According to r2SCAN+rVV10, Nb_2 cluster on the clean GaN(10$\bar{1}$0) surface (most stable isomer lying flat on the surface) has a minimum Nb-Nb interatomic distance in the cluster of 2.38 angstrom, a d$_{min}$(N_surf) of 1.94 angstrom, a Σq_Bader over the cluster atoms of 1.34 e, a cluster-projected net spin moment, Hirshfeld scheme of 0.0 Bohr magnetons and an adhesion energy relative to the free cluster frozen in its supported geometry (positive = bound) of 6.62 eV.

At the rev-vdW-DF2 level, the band of the antisymmetric Si-O stretch of O bonded to La and two Si (one mode per cell) at the reacting site after the step La-O-H* + Hf(NMe2)4 → La-O-Hf(NMe2)3* + HNMe2 (earlier: LaCp3 binds at O-H and loses Cp as CpH, then H2O replaces the grafted group's Cp with OH, releasing CpH (twice)) on α-cristobalite SiO$_{2}$(101) surface with 4.9 single silanol groups per nm² (A$_{cell}$ = 1.6 nm²) (remark: not checked against measurements; other bonds also changed, which the equation doesn't show; the product may have lower forms) shows an IR intensity per cell from the dynamic dipole normal to the surface of 250 km/mol.

At the r2SCAN meta-GGA level, a lanthanum dopant on an aluminum site adjacent to a lanthanum dopant on an aluminum site in sapphire (alumina) (energetically preferred configuration in each charge state) (remark: not checked against measurements) shows a lowest eigenvalue of the elastic dipole tensor in charge state 0 (positive for lattice expansion) of 34.7 eV, a middle principal value of the elastic dipole tensor P$_{ij}$ at q = 0 (positive = expands the crystal) of 67.3 eV and a largest eigenvalue of the defect force-dipole tensor at charge 0 (positive when the defect expands the lattice) of 70.9 eV.

According to transition-state theory with Eckart tunneling on PBE0-D3(BJ)//ωB97X-D3(BJ), gas-phase ligand exchange between BCl(CH$_{3}$)$_{2}$ and Al(CH$_{3}$)$_{3}$ to form B(CH$_{3}$)$_{3}$ and Al(CH$_{3}$)$_{2}$Cl (remark: not checked against measurements; overstated, as the saddle lies below the reactants) has a log₁₀[k$_{∞}$(100 °C)/(cm³ molec⁻¹ s⁻¹)] of -12.8, a log₁₀[k$_{∞}$(200 °C)/(cm³ molec⁻¹ s⁻¹)] of -13.3, a log₁₀[k$_{∞}$(300 °C)/(cm³ molec⁻¹ s⁻¹)] of -13.6 and a log₁₀[k$_{∞}$(400 °C)/(cm³ molec⁻¹ s⁻¹)] of -13.7.

At the r2SCAN on HSE06 geometries level, a scandium dopant on an aluminum site adjacent to the hydrogen interstitial in wurtzite aluminum nitride (charge 0, spin 1/2, about Cs symmetry, nucleus: N with 4 Al at 1.89 to 1.93 Å and 1 H at 2.09 Å, 2.09 Å from the atom with the most spin, mean of 2 alike) (remark: this charge is never the stable one) shows a ¹⁴N quadrupole coupling constant e²qQ/h of 0.24 MHz and a net spin within the atom's Voronoi cell of 0.071 electrons.

According to RPBE//r2SCAN+rVV10, the removal of one surface atom as InCl3(g) on InP (110) surface, bare before adsorption, with 10.9 × 10¹⁴ Cl atoms/cm² adsorbed (A = 1.47 nm² per surface cell) (remark: not checked against measurements; a rebuilt layer, which a real surface needn't reach; an upper bound) has an energy cost of removal at the easiest site found, with any ligands abstracted from the surface of 0.11 eV.

According to r2SCAN meta-GGA, In on Si's site near Si on Co's site in CoSi2 [Fm-3m] has a relaxation volume in a 192-site supercell of 18.2 Å³, a separation between the defect atom and its nearest Co neighbour of 2.44 angstrom and a QTAIM charge of the In defect atom of 0.53 e.

At the one-shot HSE06 on r2SCAN+rVV10 orbitals and geometries level, an m-ZrO$_{2}$ (001) slab in vacuum (P21/c, 6 cation layers) ((2×1) slab cell, clean, 1 Ta-for-Zr and 1 N-for-O substitutions per 54 Å² surface unit cell, dopants in the surface cation plane) (remark: not checked against measurements) shows a Ta solution energy with monoclinic TaON as source and monoclinic ZrO$_{2}$ as sink of -0.122 eV per Ta.